DFT results

bare, unpassivated (-111) surface of the monoclinic polymorph of HfO2, surface Hf atom (bonded to 6 O, and to I of the adsorbate; 1.3 Å below the adsorbate-free surface's top heavy atom) beside reacted HI (split into I (on Hf) and H (on O)), adsorption density 0.76 nm⁻²
functional: HSE06 ΔSCF on r2SCAN+rVV10 geometries
remark: its lab check passed, but had no case like this; other products may be lower; less sure for a transition metal in a compound
Hf 4f7/2 chemical shift referenced to the substrate's own Hf 4f7/2 line: 0.02 eV